Calculated properties

Formula	Space group	Functional	Relative energy vs. the P4/nbm polymorph [meV atom⁻¹]
HZO	P2₁2₁2	r2SCAN	-18.98